Computed values

binary-encounter-Bethe (BEB) theory on Hartree-Fock orbitals with an ωB97M-V threshold gives gaseous GaPhCl2 (name: dichloro(phenyl)gallium) (remark: not checked against measurements) a total electron-impact ionization cross section at 70 eV of 20.4 Å², a total electron-impact ionization cross section at 100 eV of 19.9 Å², a total electron-impact ionization cross section at 200 eV of 15.9 Å², a total electron-impact ionization cross section at 500 eV of 9.45 Å² and a total electron-impact ionization cross section at 1000 eV of 5.80 Å².